compound	space group	system	method	calculated minimum direct energy gap [eV]	experiment
pyrochlore La2Ti2O7	Fd-3m	-	HSEsol	4.373	La2Ti2O7 (monoclinic perovskite, P21): band gap = 3.8 eV
Bi₂Te₂Se	-	nanosheet	LDA	1.146	-